Calculated properties

Compound  Space group  System  Theory  Remark  Result
In-Ga-Zn oxide (amorphous, 4:2:3 metal atomic ratio)  -  O atom (bonded to 1 In, 2 Ga and 1 Zn; 2.70 Å from the defect) at an O vacancy with one H 2.2 Å away (charge -1; as H on metal; the missing O was bonded to 1 In, 1 Ga and 2 Zn; the metals nearest to the vacant site are Zn at 1.4 Å, Ga at 1.5 Å, Zn at 2.0 Å, In at 2.4 Å and Zn at 3.4 Å)  HSE06 on r²SCAN geometries  such values missed their lab check; a learned potential made the glass; it may ionize in a larger cell; metals trap two of the electrons, and in HSE06 such forms are almost never as stable as charge +1  oxygen-17 quadrupolar coupling C_Q 4.03 MHz
In-Ga-Zn oxide (amorphous, 1:4:1 metal atomic ratio)  -  Ga atom (with a share of the trapped electrons; neighbours O at 1.96, 2.04, 2.07 and 2.17 Å; nearest metal Ga at 2.87 Å; 1.81 Å from the defect) at an O vacancy holding one H (charge -1; as H on metal; the missing O was bonded to 1 In and 2 Ga; nearest metals In at 1.8 Å, Ga at 1.8 Å, Ga at 2.4 Å, Ga at 3.2 Å and Ga at 3.3 Å)  r²SCAN ΔSCF  not checked against measurements; a learned potential made the glass; metals trap two of the electrons, and in HSE06 such forms are almost never as stable as charge +1; without the cell's charged background, about 0.2 eV higher per unit of positive charge  Ga 2p core-level binding energy shift relative to the Ga average in the defect-free film -0.43 eV
gaseous GaMe(OMe)2  -  name: dimethoxo(methyl)gallium  G0W0@ωB97X-D3(BJ)//ωB97X-D3(BJ)  -  binding energy of occupied level 1, counted from the highest, with levels of like energy grouped 10.1 eV
a bilayer of SnSSe (S-Sn-Se from the bottom) on SnSe2 in AbC AbC stacking  -  sites lettered from the bottom, anions in capitals, strained to a common lattice  optB86b-vdW  not checked against measurements  electrostatic potential jump from the vacuum below to the vacuum above 172.2 mV; interlayer shear mode frequency in the rigid-layer approximation 20.0 cm^-1; interlayer breathing frequency ω_LB in the rigid-layer model 27.5 cm^-1
V_O–H complex near the m-HfO₂(001)/a-SiO₂ interface  -  0.5 Å from interface 2, on the monoclinic HfO₂ side  r²SCAN  one site in one model; not checked against measurements  binding energy (positive if bound) relative to interstitial H 3.2 Å into the amorphous SiO2 (Fermi level at the CBM of monoclinic HfO2) 1.41 eV
In-Ga-Zn oxide (amorphous, 1:3:2 metal atomic ratio)  -  O atom (bonded to 1 In, 1 Ga and 2 Zn; 2.90 Å from the defect) at an O vacancy (charge +2; the missing O was bonded to 1 In, 2 Ga and 1 Zn; nearest metals In at 2.1 Å, Zn at 2.3 Å, Ga at 2.4 Å, Ga at 2.4 Å and In at 2.8 Å)  HSE06 on r²SCAN geometries  such values missed their lab check; a learned potential made the glass  oxygen-17 quadrupolar coupling C_Q -2.19 MHz
aqueous oxidation of the Si-Ge bond of SiH2-Ge on an edge of a ten-atom cage cut from silicon and capped with H, as on a (100) face, with Si elsewhere (a cluster model of SiGe) by peracetic acid  -  one-step oxidation pathway at c_etchant = 1 M, model with 3 additional explicit H₂O  ωB97M-V/SMD//B3LYP-D4  this method missed its lab check  electronic energy of the reactant complex relative to the isolated reactants -33.3 kJ mol⁻¹; electronic energy of the post-reactive complex measured from the reactants at infinite separation -441.3 kJ mol⁻¹
In-Ga-Zn oxide (amorphous, 10:1:1 metal atomic ratio)  -  In atom (bonded to 6 O; 3.48 Å from the defect) at an O vacancy (charge +2; the missing O was bonded to 2 In and 1 Ga; nearest metals Ga at 2.1 Å, In at 2.4 Å, In at 2.4 Å, Zn at 2.9 Å and In at 3.5 Å)  r²SCAN  not checked against measurements; a learned potential made the glass; without the cell's charged background, about 0.2 eV higher per unit of positive charge; with the core hole its sign may differ  initial-state In 1s binding energy relative to the average for indium in the defect-free film -0.37 eV; In 1s binding energy shift in the initial-state approximation, relative to the same atom without the defect -0.03 eV
rhombohedral LaAlO3  R-3c  Be on La's site  DD-RSH-CAM  r2SCAN misplaces the host's 4f levels; a charge may not be stable; the host's gap may be too wide; this method missed its lab check  (0/-1) CTL above the VBM 1.45 eV; (0/-1) CTL below the CBM 4.97 eV
β-Si3N4  P63/m  P on Si's site next to interstitial O, charge 0, Cs symmetry, local vibrational mode: the 2nd highest of 3, mostly of atoms other than the defect's P and O, in a phonon gap  r²SCAN  its lab check passed, but had no case like this  vibrational frequency in the harmonic approximation 831 cm^-1
α-cristobalite SiO₂(101) with a single-silanol density of 4.9 nm⁻²  -  band of the Si-O stretch of OH bonded to Hf and Si (one mode per cell) at the reacting site after the step O-HfCl3* + glycol → O-HfCl2(OCH2CH2OH)* + HCl (earlier: HfCl4 binds at O-H and loses Cl as HCl), cell covering 1.6 square nanometres  r²SCAN+rVV10  the product may have lower forms  mean length of the bonds involved in the stretch 1.676 angstrom; Cartesian spring constant between the bonded atoms along the internuclear axis 18.8 eV/Å²
a-Al₂O₃ with OH coverage of 7.2 nm⁻²  -  surface O atom (bonded to H and Al, and to Hf of the adsorbate; donating an H bond to O; 0.6 Å below the adsorbate-free surface's top heavy atom) beside intact adsorbed Hf(MeCp)2Me(OMe), surface concentration Γ = 0.45 nm⁻²  r²SCAN on r²SCAN+rVV10 geometries  one small patch, and a learned potential made the glass; the surface is metastable, as it has a lower form; a bond of the surface opens  ground-state Bader charge of O -1.43 e; final-state partial charge on O from Bader analysis, including the charge of the core hole -0.86 e